Q: What does hybrid DFT (HSE06) give for the (001) surface of BiAlO3 [Pcca] (19.6 Å film)?
A: The ionization energy is 6.2 eV.

Q: What does vdW-DF2 give for Ag2Au6Sn [Imm2]?
A: The density of states within about 0.4 eV of the Fermi level is 0.330 states/eV per atom and the energy of mixing from Au8Sn and Ag8Sn in the I4/mmm structure is -26.89 meV/atom.

Q: What does DFT (r2SCAN) give for Zn substituting for Ga (site 2 of 2) in InGa2BP4 [R3m] (1 in 8)?
A: The calculated widest gap near the Fermi level is 0.459 eV and the calculated gap between filled and empty levels is 0.000 eV.

Q: What does DFT (r2SCAN) give for Ba2NiPtO6 [P3m1] (remark: doubtful)?
A: The hole mass (harmonic mean over directions) is 2.436 m_e, the highest zone-centre vibration of the computed cell is 633.0 cm⁻¹ and the energy of mixing from BaNiO3 and BaPtO3 in the P63mc structure is 3.715 meV/atom.

Q: What does DFT-LDA give for a neutral missing As atom (site 5 of 5) in Ga3Al3As5Sb [Pm] (vs. pure elements, 24 atoms/cell) (remark: doubtful: it includes the strain energy of another functional's geometry)?
A: The formation energy is 3.8 eV.

Task: estimate the SG4 result for Ca3Ti5SbO12 [P1] (dopants far apart).
Answer: density of states within about 0.4 eV of the Fermi level 0.393 states/eV per atom

Task: estimate the DFT (PBEsol) result for AgCNTe [Pnnm].
Answer: volume 25 Å³/atom

Task: estimate the hybrid DFT (HSE06) result for the Zr3Ir2NiZnAl2 (010) surface [Amm2] (film thickness 6.1 Å).
Answer: work function 3.6 eV